Computed values

compound	symmetry	system	theory	remark	result
ordered In$_{1.5}$Al$_{0.5}$O$_3$	Cm, #8	-	PBEsol	-	effective mass of electrons 0.23 m_0
AsSbSeTe$_2$	-	two-dimensional structure, ε$_{biax}$ = +1.5% in plane	PBE	-	ionisation energy 5.1 eV
HfGeSi$_4$N$_8$	Pm, #6	-1.2% (001) biaxial strain	SevenNet-l3i5 (machine-learned potential)	-	volume per atom 12 Å3/atom
ordered Sc$_{0.5}$Al$_{0.5}$N	P-3m1, #164	-0.75% (0001) biaxial strain	PBEsol	-	volume per atom 10 Å3/atom
Zr$_2$Fe$_3$Ga	P6$_3$/mmc, #194	+2.4% (10-10) biaxial strain	PBEsol	-	mean density of states in a window of roughly ±0.4 eV centred on E$_F$ 0.736 states/eV per atom; electron spin polarization in an energy window around E$_F$ 1.30 %; largest on-site spin moment 1.622 μB; strain-induced change in total energy 15.57 meV atom⁻¹; mean in-plane stress σ$_∥$ (positive = tensile) 7.065 GPa
cubic perovskite STO	-	[001] axis strained uniaxially by -1%	PBE	doubtful	harmonic mean of the directional hole effective masses 1.187 m_0
ordered ZnS$_{0.5}$Se$_{0.5}$	P-4m2, #115	-	PBE	-	density ρ 4.596 g/cm^3; average nearest-neighbor distance 2.400 Å
SnCdSSe	R3m	-	PBEsol	-	density ρ 6.148 g/cm^3; average nearest-neighbor distance 2.798 Å; a-axis lattice constant 4.052 Å; c-axis length 19.49 Å; mean distance between the cadmium site and the 6 closest atoms 2.787 Å